DFT results

intermetallic Sr2Pd3AgSn4 (No. 115) / r²SCAN / interband ε2 at 0.5 eV 72 / interband ε2 at 0.75 eV 35 / interband ε2 at 1 eV 27 / interband ε2 at 1.25 eV 23 / interband ε2 at 1.5 eV 18 / interband ε2 at 2 eV 8.3